Simulation summary

crystal & space group & case & theory & remark & result \\
\hline
bare Mo(110) vs. methylated a-SiO$_{2}$ as a SiOCH model (2.8 nm⁻² Si-CH$_{3}$, 1.4 nm⁻² OH) & - & initial uptake of MoCl5 after the inhibitor 3-hexyne (100 Pa; a layer with a one-molecule gap in each cell wherever it stays), precursor pressure of 10 Pa & transition-state theory on optB88-vdW//r²SCAN+rVV10 (no better than guessing on published processes) & r2SCAN+rVV10 missed its lab check on sticking probabilities; first steps on ideal surfaces, not a film's selectivity; one patch of a glass that a learned potential made; the slab may have a lower form; this approach missed its lab check on selectivity; uptake on Mo(110) may be too high & log10(R_Mo(110)/R_SiOCH) for uptake at 250 °C 2.3; log10(R_Mo(110)/R_SiOCH) for uptake at 400 °C 2.9; log10(R_Mo(110)/R_SiOCH) for uptake at 550 °C 3.2 \\
a free-standing (-111) film of 6 cation layers cut from monoclinic (P21/c) HfO2 & - & bare, doped with 1 La for Hf and 1 interstitial H per 44 Å² cell, dopants in the outermost cation layer & LDA on r²SCAN+rVV10 geometries & not checked against measurements & dissolution energy of hexagonal La$_{2}$O$_{3}$ together with H$_{2}$O (displaced host cations form monoclinic HfO$_{2}$) -2.070 eV per La; doping-induced change in the vacuum level difference (dopant-side surface minus opposite surface) -1.37 eV \\
gas-phase reaction ZnEt2 + NH3 → ZnEt(NH2) + C2H6 & - & - & transition-state theory on ωB97M(2)//PBE0-D3(BJ) & not checked against measurements; the barrier from the reactants' complex may be much higher & decadic logarithm of the rate per molecule (s⁻¹) at T = 200 °C with 100 Pa of the co-reactant -9.7; decadic logarithm of the rate per molecule (s⁻¹) at T = 300 °C with 100 Pa of the co-reactant -7.5; decadic logarithm of the rate per molecule (s⁻¹) at T = 400 °C with 100 Pa of the co-reactant -6.0 \\
gas-phase dissociative ionization e⁻ + SbH2(OEt) → SbH(OEt)⁺ + H + 2 e⁻ & - & - & r²SCAN-D4//ωB97X-D3(BJ) & not checked against measurements & thermochemical threshold at 0 K 10.32 eV \\
SiH$_{2}$Cl$_{2}$/GaAs(110) adsorption system with a bare substrate & - & coverage 0.74 per nm², reacted: split into SiH2Cl (on As) and Cl (on Ga), 1 Si-Cl bond opened & rev-vdW-DF2//r²SCAN+rVV10 & the same calculation in r2SCAN+rVV10 missed its lab check; other products may be lower & reaction energy for chemisorption from the gas, with reaction at the surface (negative = exothermic) -0.95 eV \\
Ir & Fm-3m & free-standing 0.97 nm diameter [110] nanowire, 14 atoms per repeat, 300 K, current along the wire & RPBE on rescaled r²SCAN geometries & not checked against measurements; functionals differ widely on its moments & ballistic conductance 17.7 G₀; ballistic conductance per unit cross-sectional area 1.84 ×10¹⁵ S/m²; ballistic conductance per unit area relative to bulk 0.922; relative conductivity σ/σ$_{bulk}$ (constant-τ approximation, same τ for both) 0.598; relative contribution of the majority spin channel to the total ballistic conductance 53 % \\
a vacancy of Ru in amorphous Ru50Zr50 & - & mean over sites & RPBE on r²SCAN geometries & not checked against measurements; a learned potential made the glass; sites were chosen for an easy hop of the host's atom & energy to form the vacancy, with the removed Ru atom placed in bulk Ru 0.93 eV \\
clean Co(0001) & - & S atom (in C2H5S; bonded to C, and to 3 Co of the surface) of the adsorbed product of the step EtSH → SEt* + H* (EtSH dissociates at a bond to H), surface concentration Γ = 1.19 nm⁻² & PBEsol ΔSCF on r²SCAN+rVV10 geometries & its lab check passed, but had no case like this; the product may have lower forms & S 2p3/2 core-electron binding energy (CEBE) from E$_{F}$ on a scale anchored to one measured line 162.28 eV \\
a-InGaZnO$_{4}$ with OH coverage of 6.9 nm⁻² & - & C atom (in C2H6Si; bonded to 3 H and Si; C-Si 1.88 Å) of the adsorbed product of the step O-H* + O-SiMe2(NMe2)* → (O)2SiMe2* + HNMe2 (earlier: SiMe2(NMe2)2 binds at O-H and loses NMe2 as HNMe2), surface concentration Γ = 0.86 nm⁻² & HSE06 ΔSCF on r²SCAN+rVV10 geometries & not checked against measurements; one small patch, and a learned potential made the glass; the surface is metastable, as it has a lower form; the product may have lower forms & C 1s BE shift referenced to C attached to 3 H and one Si in BDMADMS vapor -0.77 eV \\
the reaction CH3CCH3* → CH3CCH2* + H* on W(110) & - & - & optB88-vdW//rev-vdW-DF2 & the same calculation in rev-vdW-DF2 missed its lab check & activation barrier relative to the adsorbed reactant 0.05 eV \\
ligand-exchange equilibrium [TaO(OH)$_{3}$(H$_{2}$O)$_{2}$] + HNO$_{2}$ ⇌ [Ta(NO$_{2}$)(OH)$_{4}$(H$_{2}$O)] + H$_{2}$O in water & - & ligand, in any protonation state: nitrite & ωB97M-V/C-PCM//B3LYP-D4 with no outer waters & not checked against measurements, and ωB97M-V/SMD's mean absolute error on binding constants is 8.1 log units & base-10 logarithm of the equilibrium constant at 25 °C 5.5 \\
gas-phase cleavage of GeH$_{3}$(SH)⁺ into GeH$_{3}$ and SH with charge retention on SH & - & - & ωB97M-V//ωB97X-D3(BJ) & not checked against measurements & D(0 K) 4.25 eV \\
amorphous HfO2 with 6.7 OH per nm² & - & reaction OH* + MeSH → SMe* + H2O (MeSH = methanethiol), 1.19 nm² cell & r²SCAN+rVV10 & not checked against measurements; one patch of a glass that a learned potential made; the product isn't quite the equation's & reaction energy from the separated reactants to the adsorbed products -0.48 eV; reaction energy from the separated reactants to the separated products 0.11 eV \\
amorphous Sn-Zn-O (Sn:Zn = 1:2) & - & - & DFT (r2SCAN) & a learned potential made the glass; not checked against measurements & percentage of Zn atoms with coordination number 3 4 %; percentage of Zn atoms with coordination number 4 69 %; percentage of Zn atoms with coordination number 5 27 %; percentage of Zn atoms with coordination number 6 0 % \\
4H-carborundum & P6$_{3}$mc, No. 186 & defect pair of the N interstitial and the O interstitial (N$_{\mathrm{i}}$–O$_{\mathrm{i}}$), 4H polytype, charge +2, spin 1/2, about Cs symmetry, nucleus: Si with 4 C at 1.86 to 1.97 Å, 2.81 Å from the atom with the most spin, mean of 2 alike & hybrid DFT (HSE06) & the isotropic part lacks core polarization & ²⁹Si HFC A$_{xx}$ (principal value of smallest magnitude) -33.1 MHz; ²⁹Si hyperfine parameter A$_{2}$ (principal values ordered by magnitude) -33.5 MHz; largest-magnitude principal value of the ²⁹Si hyperfine tensor -61.2 MHz \\
LuPdGa & Pnma, No. 62 & relaxed using the r2SCAN functional, b the shortest axis and c the longest & r²SCAN with spin–orbit coupling + Boltzmann transport with a constant relaxation time & the same calculation in r2SCAN missed its lab check on Hall coefficients for a constant mean free path; a component's sign depends on the scattering that is assumed; may not be converged; so anisotropic that a polycrystal's value can lie far from the mean & ordinary Hall coefficient for B ∥ a and ω$_{cτ}$ ≪ 1 at 295 K (R$_{H}$ < 0 for electrons) 2.24 ×10⁻¹⁰ m³/C; ordinary R$_{H}$ (B ∥ b, B → 0, 295 K) 0.266 ×10⁻¹⁰ m³/C; ordinary part of the weak-field Hall coefficient at 295 K for H//c (R$_{H}$ < 0 if electron-like) -0.294 ×10⁻¹⁰ m³/C; direction-averaged ordinary low-field Hall coefficient R$_{H}$ at 295 K (negative for electrons) 0.736 ×10⁻¹⁰ m³/C \\
RuAl & Pm-3m & Ar trapped at a vacancy of Ru, Ar next to 8 Al and 6 Ru & PBEsol on rescaled r²SCAN geometries & not checked against measurements; the small cell strains the interstitial, raising its energy & interstitial Ar–vacancy binding energy without zero-point correction (positive = attractive) 5.88 eV; trapping energy of interstitial argon at the vacancy (positive if trapping is favourable, including r2SCAN zero-point energy) 5.90 eV \\
an isolated pair of neutral C and Cd atoms & - & lowest electronic state found, relative to the separate atoms & scalar-relativistic MP2 & not checked against measurements & potential energy of interaction with the atoms 0.45 Å apart 821.7 eV; potential energy of interaction with the atoms 0.5 Å apart 616.5 eV; potential energy of interaction with the atoms 0.6 Å apart 346.5 eV; potential energy of interaction with the atoms 0.7 Å apart 197.1 eV; potential energy of interaction with the atoms 0.8 Å apart 116.1 eV; potential energy of interaction with the atoms 0.9 Å apart 71.08 eV \\
La,Gd-codoped polar orthorhombic (Pca2_1) HfO$_{2}$ with La on 6.25% and Gd on 6.25% of the cation sites and compensating vacancies on 3.12% of the O sites & - & zero stress, single Hf$_{28}$La$_{2}$Gd$_{2}$O$_{62}$ SQS, homogeneous polarization switching via the tetragonal phase & DFT (PBEsol) & the same calculation in r2SCAN+rVV10 missed its lab check; includes an atom's hop to another site; real films switch at far lower fields & theoretical intrinsic coercivity from the steepest slope of the polarization-reversal path, forward 8.9 MV/cm; intrinsic coercive field for backward switching, from the steepest slope of the energy path 8.2 MV/cm \\
D019 WIr$_{3}$ & - & structure optimized with r2SCAN & LAK + Boltzmann transport with a constant mean free path & the same calculation in r2SCAN missed its lab check; a component's sign depends on the scattering that is assumed & ordinary Hall coefficient for B ∥ a and ω$_{cτ}$ ≪ 1 at 295 K (R$_{H}$ < 0 for electrons) -1.12 ×10⁻¹⁰ m³/C; ordinary part of the weak-field Hall coefficient at 295 K for H//c (R$_{H}$ < 0 if electron-like) 2.86 ×10⁻¹⁰ m³/C; direction-averaged ordinary low-field Hall coefficient R$_{H}$ at 295 K (negative for electrons) 0.209 ×10⁻¹⁰ m³/C \\
single Ni atom on defective monolayer h-BN (free-standing, 4-atom vacancy: one N and its three first neighbours) & - & - & RPBE on r²SCAN+rVV10 geometries & not checked against measurements; leaving the opening costs more & out-of-plane migration barrier through the layer from the landing site 0.09 eV \\
α-phase Al$_{2}$O$_{3}$(0001) surface after hydroxylation, with an areal density of bridging OH of 15.3 nm⁻² & - & reaction O-H* + O-GaMe2* → (O)2GaMe* + CH4 (later ligand exchange; following O-H* + GaMe3 → O-GaMe2* + CH4; the grafted Ga is bonded to one O and one OH of the surface), A = 1.37 nm² per surface cell & ωB97M-V//r²SCAN+rVV10 & r2SCAN+rVV10 missed its lab check on barriers & activation energy 1.48 eV; barrier for the back reaction of the adsorbed products 2.02 eV \\
Tl-substituted InAs (F-43m, In-site dopant fraction 6.25%, dopant concentration 1.1×10²¹ cm⁻³) & - & periodically arranged neutral impurities, cell dimensions from r2SCAN+rVV10 for the undoped crystal, no spin-orbit interaction & LAK on r²SCAN geometries & not checked against measurements & no. of free carriers per dopant (host conduction or valence band) 0.00 \\
silanol-terminated SiO$_{2}$(101) in the α-cristobalite structure, α$_{OH}$ = 4.9 OH/nm² (single silanols only) & - & reaction O-SiMe3* + H2O → O-H* + SiMe3(OH) (inhibitor's displacement; following O-H* + SiMe3(NMe2) → O-SiMe3* + HNMe2; the grafted Si is bonded to one O of the surface), A = 1.63 nm² per surface cell & rev-vdW-DF2//r²SCAN+rVV10 & not checked against measurements & ΔE$_{ads}$ before reaction (negative if bound) -0.63 eV; reaction energy from separated reactants to separated products 0.46 eV; energy change from separated reactants to products still adsorbed on the surface -0.39 eV; E$_{des}$ (product) 0.85 eV \\